Simulation summary

trigonal Al₄As₃Bi (P3m1), neutral aluminum vacancy defect (site 3 of 4), periodic cell with 32 atoms
functional: HSE06
remark: doubtful: the step to a band edge, which was taken from another method's bands, may not hold here
theoretical gap between filled and empty levels: 0.000 eV

RbSn2AsBr2 (P-6m2), Te substituting for Br, 1 in 8
functional: PBE
theoretical gap between filled and empty levels: 0.000 eV

cubic Li₃SbTe₄ (P4̄3m)
functional: HSE06
theoretical gap between filled and empty levels: 1.595 eV

triclinic Ga₃Al₃As₂Sb₄ (P1), tin atom occupying an aluminum lattice site (next to 2 As and 2 Sb), 1 out of 6
functional: vdW-DF
theoretical gap between filled and empty levels: 0.000 eV

monoclinic NaCo₅O₃F₅ (Cm)
functional: PBE
remark: not the ground state
theoretical gap between filled and empty levels: 0.051 eV

monoclinic HfZrTi₂S₈ (P2/m), chlorine atom occupying a sulfur lattice site (site 3 of 4), 6.25% Cl substitution
functional: PBE+D3(BJ)
theoretical gap between filled and empty levels: 0.000 eV

Ge4Si (I-4m2), Bi substituting for Ge (site 1 of 5), 1 in 40
functional: RPBE
theoretical gap between filled and empty levels: 0.000 eV

trigonal In₃NP₂ (P3m1), sulfur atom occupying a nitrogen lattice site, 1 out of 4
functional: WC
theoretical gap between filled and empty levels: 0.000 eV

monoclinic CdZnSSe (Cm), neutral zinc self-interstitial, periodic cell with 36 atoms
functional: PBE+D3
theoretical gap between filled and empty levels: 0.200 eV

trigonal BiSb₂Te₃ (P3m1), selenium atom occupying a tellurium lattice site (site 2 of 6), 1 out of 18
functional: PBE+D3
theoretical gap between filled and empty levels: 0.144 eV

trigonal Ge₅Si (P3̄m1), neutral silicon vacancy defect, periodic cell with 36 atoms
functional: HSE06
remark: doubtful: the moment doesn't fit the electron count, so bands are partly filled on this k-mesh
theoretical gap between filled and empty levels: 0.000 eV
net spin moment of the cell: 2.5 μB
largest spin moment on one atom: 0.218 μB

rhombohedral SiGe (R3̄m), sulfur atom occupying a germanium lattice site (next to 3 Ge and 1 Si), 1 out of 16
functional: LDA
theoretical gap between filled and empty levels: 0.000 eV

orthorhombic Ga₂AsSb (Pmm2)
functional: PBE+D3(BJ)
theoretical gap between filled and empty levels: 0.000 eV

orthorhombic NaAlI₄ (Pnma), neutral iodine vacancy defect (site 1 of 3), periodic cell with 24 atoms
functional: BLYP+D3(BJ)
theoretical gap between filled and empty levels: 0.852 eV

trigonal InGaSeTe (P3m1), antimony atom occupying a tellurium lattice site (next to 3 Ga), 1 out of 8
functional: LDA
theoretical gap between filled and empty levels: 0.000 eV

rhombohedral GaAl₄PAs₄ (R3m), neutral arsenic vacancy defect (site 2 of 4), periodic cell with 40 atoms
functional: r2SCAN+D3(BJ)
theoretical gap between filled and empty levels: 0.000 eV

monoclinic Ta₂Nb₂P₃N (C2), silicon atom occupying a phosphorus lattice site (next to 2 Nb and 4 Ta), 8.33% Si substitution
functional: WC
theoretical gap between filled and empty levels: 0.000 eV

Ga3PAsSb (P3m1)
functional: HSE06
theoretical gap between filled and empty levels: 0.174 eV

thiospinel ZnCo₂S₄, neutral cobalt vacancy defect, periodic cell with 28 atoms
functional: PBE
remark: doubtful
theoretical gap between filled and empty levels: 0.000 eV

Cu4NH (P-42m), neutral Li interstitial, under +1.2% of biaxial strain in the (001) plane, 24-atom cell
functional: mBJ
theoretical gap between filled and empty levels: 0.000 eV

trigonal Ga₅AlN₃P₃ (P3m1)
functional: r2SCAN0
theoretical gap between filled and empty levels: 0.000 eV

monoclinic Sn₄S₅Se₃ (Pm), neutral selenium vacancy defect (site 2 of 3), periodic cell with 24 atoms
functional: PBEsol+D3(BJ)
theoretical gap between filled and empty levels: 0.087 eV

HfPtSSe3 (Pm), neutral Hf vacancy, 24-atom cell
functional: PBE
theoretical gap between filled and empty levels: 0.000 eV

Rb2GeSe3 (C2/m), I substituting for Se (site 1 of 3), 5.56% I
functional: HSE06@PBE
theoretical gap between filled and empty levels: 0.790 eV
largest spin moment on one atom: 0.135 μB

epsilon-FeSi (P213), neutral Si vacancy, 32-atom cell
functional: PBE
remark: doubtful: the moment doesn't fit the electron count, so bands are partly filled on this k-mesh
theoretical gap between filled and empty levels: 0.000 eV

rhombohedral Li₄NI (R3̄m), nickel atom occupying a lithium lattice site (4-fold site), 25% Ni substitution
functional: HSE06
theoretical gap between filled and empty levels: 0.000 eV
net spin moment of the cell: 1 μB
largest spin moment on one atom: 0.856 μB

zinc-blende InSb (F-43m), Ge substituting for Sb, 1 in 16
functional: PBEsol
theoretical gap between filled and empty levels: 0.000 eV

trigonal MgZnO₂ (P3m1), copper atom occupying a zinc lattice site, 1 out of 9
functional: HSE06
theoretical gap between filled and empty levels: 2.772 eV
net spin moment of the cell: 1 μB
largest spin moment on one atom: 0.789 μB

Ta2O5 (C2/m), N substituting for O (site 1 of 3), 5% N
functional: PBE0@PBE
theoretical gap between filled and empty levels: 2.598 eV
net spin moment of the cell: 1 μB
largest spin moment on one atom: 0.263 μB

CuPt-ordered InGaSb2 (R3m), Si substituting for In, 1 in 7
functional: PBE
theoretical gap between filled and empty levels: 0.000 eV

trigonal WMoSTe₃ (P3m1), neutral sulfur self-interstitial, periodic cell with 24 atoms
functional: rev-vdW-DF2
theoretical gap between filled and empty levels: 0.000 eV

trigonal GeSi₂ (P3m1), neutral silicon vacancy defect (site 4 of 8), periodic cell with 48 atoms
functional: PBEsol
theoretical gap between filled and empty levels: 0.000 eV